At the r²SCAN level, F interstitial in amorphous InGaZnO₄ (cooling rate 270 K/ps) (charge -1, as a fluoride ion, with F bonded to Ga at 2.05 Å, Ga at 2.07 Å, Zn at 2.12 Å) (remark: a learned potential made the glass) shows a highest harmonic vibrational frequency of the defect atoms (host fixed) of 382 cm-1 and an atoms-in-molecules (AIM) charge on that fluorine atom of -0.80 e.